compound, system, method, remark, result
amorphous In-Ga oxide (In:Ga = 1:5), defect-free, LAK on r2SCAN geometries, such values missed their lab check; a learned potential made the glass, "ensemble average of the mean ¹⁷O C_Q magnitude over 8 quenched structures 4.62 MHz; lower end of the range of mean ¹⁷O C_Q magnitudes across 8 quenched samples 4.49 MHz; ¹⁷O NMR quadrupolar coupling C_Q (mean absolute value, maximum over 8 melt-quench models) 4.90 MHz; 1σ sample-to-sample spread in the mean absolute ¹⁷O quadrupolar coupling constant C_Q across 8 quenched samples 0.17 MHz; gallium-71 mean absolute C_Q (average of 8 quenched samples) 16.9 MHz; gallium-71 mean absolute C_Q (min of 8 quenched samples) 15.8 MHz"
glassy In2O3, "108 O atoms, defect-free, quenched sample 6", r2SCAN with semicore states, such values missed their lab check; a learned potential made the glass, mean absolute C_Q(¹⁷O) (all sites) 3.03 MHz; average absolute nuclear quadrupole coupling constant (C_Q) of ¹⁷O for the 31 sites with 3-fold metal coordination 4.79 MHz; average absolute nuclear quadrupole coupling constant (C_Q) of ¹⁷O for the 76 sites with 4-fold metal coordination 2.32 MHz
amorphous In-Ga-Zn-O (In:Ga:Zn = 1:3:2), "96 O atoms, defect-free, quenched sample 8", LAK on r2SCAN geometries, such values missed their lab check; a learned potential made the glass, mean absolute C_Q(¹⁷O) (all sites) 3.85 MHz; average absolute nuclear quadrupole coupling constant (C_Q) of ¹⁷O for the 66 sites with 3-fold metal coordination 4.44 MHz; average absolute nuclear quadrupole coupling constant (C_Q) of ¹⁷O for the 29 sites with 4-fold metal coordination 2.50 MHz
amorphous In-Ga oxide (In:Ga = 2:1), defect-free, LAK on r2SCAN geometries, such values missed their lab check; a learned potential made the glass, "ensemble average of the mean ¹⁷O C_Q magnitude over 8 quenched structures 3.33 MHz; lower end of the range of mean ¹⁷O C_Q magnitudes across 8 quenched samples 3.17 MHz; ¹⁷O NMR quadrupolar coupling C_Q (mean absolute value, maximum over 8 melt-quench models) 3.64 MHz; 1σ sample-to-sample spread in the mean absolute ¹⁷O quadrupolar coupling constant C_Q across 8 quenched samples 0.18 MHz; gallium-71 mean absolute C_Q (average of 8 quenched samples) 17.7 MHz; gallium-71 mean absolute C_Q (min of 8 quenched samples) 15.1 MHz"
"indium zinc oxide (amorphous, 1 In per 5 Zn)", "78 O atoms, defect-free, quenched sample 4", r2SCAN with semicore states, such values missed their lab check; a learned potential made the glass, mean absolute C_Q(¹⁷O) (all sites) 2.46 MHz; average absolute nuclear quadrupole coupling constant (C_Q) of ¹⁷O for the 4 sites with 3-fold metal coordination 3.94 MHz; average absolute nuclear quadrupole coupling constant (C_Q) of ¹⁷O for the 72 sites with 4-fold metal coordination 2.40 MHz
"indium zinc oxide (amorphous, 2 In per 1 Zn)", "96 O atoms, defect-free, quenched sample 8", LAK on r2SCAN geometries, such values missed their lab check; a learned potential made the glass, mean absolute C_Q(¹⁷O) (all sites) 2.63 MHz; average absolute nuclear quadrupole coupling constant (C_Q) of ¹⁷O for the 23 sites with 3-fold metal coordination 4.12 MHz; average absolute nuclear quadrupole coupling constant (C_Q) of ¹⁷O for the 73 sites with 4-fold metal coordination 2.16 MHz
amorphous In-Ga-Zn-O (In:Ga:Zn = 1:4:1), "102 O atoms, defect-free, quenched sample 7", r2SCAN with semicore states, such values missed their lab check; a learned potential made the glass, mean absolute C_Q(¹⁷O) (all sites) 4.31 MHz; average absolute nuclear quadrupole coupling constant (C_Q) of ¹⁷O for the 3 sites with 2-fold metal coordination 5.59 MHz; average absolute nuclear quadrupole coupling constant (C_Q) of ¹⁷O for the 67 sites with 3-fold metal coordination 5.07 MHz; average absolute nuclear quadrupole coupling constant (C_Q) of ¹⁷O for the 32 sites with 4-fold metal coordination 2.59 MHz
"indium gallium oxide (amorphous, 1 In per 2 Ga)", "108 O atoms, defect-free, quenched sample 3", r2SCAN with semicore states, such values missed their lab check; a learned potential made the glass, mean absolute C_Q(¹⁷O) (all sites) 4.31 MHz; average absolute nuclear quadrupole coupling constant (C_Q) of ¹⁷O for the 78 sites with 3-fold metal coordination 5.00 MHz; average absolute nuclear quadrupole coupling constant (C_Q) of ¹⁷O for the 30 sites with 4-fold metal coordination 2.51 MHz